Computed values

Pd2In (Pnma, orthorhombic); GGA-PBEsol (remark: not checked against measurements); e-ph coupling constant 0.239; electron–phonon transport coupling parameter λtr for current along a 0.261; transport electron-phonon coupling constant λtr along b 0.231; c-axis transport electron–phonon coupling constant 0.249; ω_log 11.5 meV